First-principles data

1. dissociation of adsorbed SiF into adsorbed F and Si on Ru(0001): r2SCAN+rVV10//rev-vdW-DF2 (remark: the same calculation in rev-vdW-DF2 missed its lab check) activation barrier from the adsorbed reactant 1.81 eV
2. the reaction CH3CC* → CH2CC* + H* on Al/Sc-terminated Al3Sc(111): optB88-vdW//rev-vdW-DF2 (remark: the same calculation in rev-vdW-DF2 missed its lab check) activation barrier from the adsorbed reactant 1.00 eV
3. the reaction IrO(chd)* → Ir(chd)* + O* on Ir(211), chd: 1,3-cyclohexadiene: optB88-vdW//rev-vdW-DF2 (remark: the same calculation in rev-vdW-DF2 missed its lab check; the saddle has no imaginary mode on a rigid slab) activation barrier from the adsorbed reactant 0.34 eV
4. the reaction CHCHCCH* → CHCHCC* + H* on Cu(111): r2SCAN+rVV10//rev-vdW-DF2 (remark: the same calculation in rev-vdW-DF2 missed its lab check) activation barrier from the adsorbed reactant 1.37 eV
5. elementary step AlCl₃* + * → AlCl₂* + Cl* on Rh(111): rev-vdW-DF2 (remark: this method missed its lab check) activation barrier from the adsorbed reactant 0.09 eV, energy of the transition state relative to the gas-phase reactant -2.03 eV
6. c-[CCCH(O)CHCHCH]* → CHCHCHCCCHO* on Mo(110): r2SCAN+rVV10//rev-vdW-DF2 (remark: the same calculation in rev-vdW-DF2 missed its lab check) activation barrier from the adsorbed reactant 0.92 eV
7. dissociation of adsorbed SiF₃I into adsorbed SiF₂I and an adsorbed F atom on Si-terminated MnP-type RhSi(011) (axes b < a < c): optB88-vdW//rev-vdW-DF2 (remark: the same calculation in rev-vdW-DF2 missed its lab check; further bonds break past the saddle) activation barrier from the adsorbed reactant 0.67 eV, energy of the transition state relative to the gas-phase reactant 0.15 eV
8. elementary step CH₂NH₂* + * → CHNH₂* + H* on Co(0001): rev-vdW-DF2 (remark: this method missed its lab check) activation barrier from the adsorbed reactant 0.54 eV
9. step Ti(c-CCHCHCHCHCH)(C₆H₆)(ad) → Ti(C₆H₆)(ad) + c-CCHCHCHCHCH(ad) at the N/Ti-terminated (100) face of TiN: r2SCAN+rVV10//rev-vdW-DF2 (remark: the same calculation in rev-vdW-DF2 missed its lab check) activation barrier from the adsorbed reactant 1.32 eV
10. the reaction Mo(NH2)F4* → Mo(NH)F4* + H* on Mo/N-terminated β-Mo2N(001): RPBE//rev-vdW-DF2 activation barrier from the adsorbed reactant 1.35 eV
11. TiBr₄* → TiBr₃* + Br* on the Si/Ti-terminated C54-TiSi₂(131) surface (lattice parameters a < b < c): RPBE//rev-vdW-DF2 (remark: it probably has a faster way to split) activation barrier from the adsorbed reactant 0.08 eV, energy of the transition state relative to the gas-phase reactant -1.63 eV
12. reaction WH2(Cp)* → WH2* + (Cp)* on W(110): r2SCAN+rVV10//rev-vdW-DF2 (remark: the same calculation in rev-vdW-DF2 missed its lab check; DFT didn't follow the whole path) activation barrier from the adsorbed reactant 1.47 eV
13. Al(Me-amd)(CH₃)* → Al(CH₃)* + Me-amd* on Al/Co-terminated CoAl(110), Me-amd: N,N'-dimethylacetamidinate: r2SCAN+rVV10//rev-vdW-DF2 (remark: the same calculation in rev-vdW-DF2 missed its lab check; the slab's lower magnetic state isn't used) activation barrier from the adsorbed reactant 0.15 eV
14. the reaction SiH3* → SiH2* + H* on Co/Si-terminated CoSi2(110): r2SCAN+rVV10//rev-vdW-DF2 (remark: the same calculation in rev-vdW-DF2 missed its lab check) activation barrier from the adsorbed reactant 0.16 eV
15. reaction Al(EtCp)(CH3)* → Al(CH3)* + (EtCp)* on Al/Ni-terminated NiAl(110): r2SCAN+rVV10//rev-vdW-DF2 (remark: the same calculation in rev-vdW-DF2 missed its lab check) activation barrier from the adsorbed reactant 0.28 eV
16. cleavage of iodine from surface-bound AlHI₂, with AlHI and I both staying adsorbed, on θ-CuAl₂(001) terminated by aluminum: optB88-vdW//rev-vdW-DF2 (remark: the same calculation in rev-vdW-DF2 missed its lab check) activation barrier from the adsorbed reactant 0.15 eV, energy of the transition state relative to the gas-phase reactant -1.92 eV